r²SCAN on r²SCAN+rVV10 geometries predicts that a surface Mo atom (bonded to 2 O and 10 Mo, and to O of the adsorbate; 1.1 Å below the adsorbate-free surface's top heavy atom) beside reacted CF3COOH (split into C2F3O2 (on Mo) and H (on Mo)) on O-covered Mo(110) (0.50 ML, threefold sites, 2×1) (coverage 0.89 per nm²) (remark: other products may be lower) has a Bader charge of Mo (ground state) of 0.76 e and a Bader charge of Mo (with the core hole, counting its charge) of 0.30 e.